Simulation summary

InGaSe2, zinc on the indium site in a sheet, substituted fraction x = 1/8; DFT-PBEsol (remark: doubtful); electron work function: 5.2 eV
hexagonal TlBi2 (P6/mmm), neutral bismuth vacancy, 36 atoms per supercell; DFT-PBE; density of states within about 0.4 eV of the Fermi energy: 0.450 states/eV per atom
trigonal Ge3SSeTe (P3m1); HSE06@PBE; calculated max. energy gap near E_F: 0.471 eV; calculated HOMO-LUMO gap: 0.471 eV
keatite (SiO2), (001)-oriented surface, t_film = 9.1 Å; DFT-PBEsol; electron affinity (EA): 4.7 eV [measured: SiO2 (amorphous): electron affinity = 0.9 eV (300 K, approximate)]
CsCl-type FeRh; DFT-PBE; density of states within about 0.2 eV of the Fermi energy: 1.007 states/eV per atom; average v_F: 3.118 10⁵ m/s; degree of spin polarisation around E_F: -75.68 %; largest on-site spin moment: 3.137 μ_B [measured: ordered moment = 3.2 μB (CsCl type, for Fe, antiferromagnetic phase, neutron diffraction)]
orthorhombic Pb2ZrTiO6 (010) (Amm2), t_film = 12.0 Å; DFT-PBEsol; mean distance to the closest neighbouring atom: 2.028 Å; separation of the film's two opposite outermost atomic planes: 11.61 Å; minimum interatomic distance: 1.748 Å
trigonal Ga3PAsSb (P3m1); DFT-PBEsol; length of lattice vector a: 4.058 Å; lattice parameter c: 9.965 Å
monoclinic W2Mo2SeTe7 (Pm), neutral tungsten vacancy (next to 2 Se, 4 Te and 2 W), 24 atoms per supercell; DFT-r2SCAN; density of states within about 0.4 eV of the Fermi energy: 0.425 states/eV per atom
Li2FCl (P3m1); DFT-PBE; V/N: 16 A^3/atom
orthorhombic CuGaS2 (100) (Pmn2_1), t_film = 7.5 Å; PW91; ionization potential: 5.4 eV
AgInTe2 (I-42d); PET-OMat-S (machine-learned potential); G_H: 12.45 GPa; VRH Young's modulus: 33.46 GPa; C11: 45.59 GPa; C12: 31.39 GPa; C13: 30.72 GPa; C33: 44.45 GPa
TaWMoS6, neutral sulfur vacancy (next to 1 Ta and 2 W) in a sheet, 27 atoms per supercell; DFT-r2SCAN; electron work function: 5.9 eV
galena (PbS) (Fm-3m), (110) surface, 6.3 Å film; DFT-PBE; electron work function: 4.2 eV [measured: PbS (Fm-3m): work function = 4.8 eV]
Ti2NbAl3 (P-3m1), (10-10) surface, 3.9 Å film; DFT-PBEsol; density of states within about 0.2 eV of the Fermi energy: 1.068 states/eV per atom
tetragonal Ti2HfCN2 (I4/mmm), neutral antisite hafnium on the titanium sublattice, vs. pure elements, 30 atoms/cell; SCAN (remark: doubtful: it includes the strain energy of another functional's geometry); energy of formation: -0.4 eV
monoclinic Rb4Pd3Ni3S8 (C2), chromium on the nickel site (site 3 of 3), substituted fraction x = 1/6; r2SCAN+rVV10 (remark: doubtful: it includes the strain energy of another functional's geometry); energy of substitution: -0.5 eV
SnGeSi14 (P-4m2); LAK; calculated max. energy gap near E_F: 0.888 eV; calculated HOMO-LUMO gap: 0.888 eV
rhombohedral Ni3C (R-3c), gold on the nickel site, substituted fraction x = 1/24; DFT-PBE; density of states within about 0.4 eV of the Fermi energy: 0.565 states/eV per atom
monoclinic GeSi3O8 (C2), neutral native silicon interstitial, vs. pure elements, 24 atoms/cell; DFT-PBE (remark: doubtful: it includes the strain energy of another functional's geometry); energy of formation: 1.7 eV
ZrHfBr5Cl (Cm); rVV10; density of states within about 0.4 eV of the Fermi energy: 0.313 states/eV per atom
monoclinic TaW3S8 (Cm), sheet, 2 ML; PBE+D3(BJ); cleavage energy: 0.6 J m⁻²
trigonal MgAl2H8 (P-3m1), sheet, 2 ML; HSEsol; calculated lowest direct bandgap: 6.051 eV
AlB2-type ZrB2 (11-20), t_film = 7.8 Å; DFT (LDA) (remark: doubtful: the k-mesh, or the interpolation on it, may be too coarse); density of states within about 0.2 eV of the Fermi energy: 0.438 states/eV per atom
trigonal Cs4BaNa7 (P-3m1); MACE-MPA-0 (machine-learned potential); V/N: 62 A^3/atom
Ta2NbP3, (10-10) film, t_film ≈ 10 Å, surface ∥ parent {11-20}_hex; DFT (LDA); electron work function: 4.1 eV
trigonal In2AlSb3 (P3m1), cadmium on the aluminum site, substituted fraction x = 1/4; PET-OMat-S (machine-learned potential); energy of substitution: 0.3 eV
monoclinic HfWO5 (Pm); PW91 (remark: doubtful: the average over energy may be far from the value at the Fermi level itself, and can even change the other way); density of states within about 0.4 eV of the Fermi energy: 0.045 states/eV per atom
güggenite (MgCu2O3), (100)-oriented surface, t_film = 8.1 Å; MACE-MPA-0 (machine-learned potential); E_surf: 0.8 J m⁻²
LaScTe, (100) film, ≈9-Å-thick layer with the outermost Sc substituted by W, indices in the ordered crystal's lattice basis; DFT-r2SCAN; electron work function: 2.6 eV
orthorhombic IrCoSi2 (010) (Pmc2_1), t_film = 12.4 Å; DFT-PBE (remark: doubtful); density of states within about 0.2 eV of the Fermi energy: 0.399 states/eV per atom
monoclinic BiSbSeTe2 (C2/m), sheet, 3 ML; PBE+D3(BJ); electron affinity (EA): 4.5 eV
trigonal Ge2As2Te5 (P-3m1), neutral arsenic vacancy, 36 atoms per supercell; rev-vdW-DF2; mean outward NN displacement Δr around the defect: -0.019 Å; maximum host-atom displacement Δr_max: 0.316 Å